DFT results

Crystal	Space group	Case	Functional	Remark	one-third of the trace of the high-frequency dielectric tensor	Orientationally averaged refractive index in the long-wavelength limit
rutile-type CaBr₂	-	+1% uniaxial strain along [110]	DFT-PBEsol	-	3.234	1.798
Ga₃PAs₂	#119	on the lattice of Al3PAs2	DFT-PBE	doubtful	14.23	3.773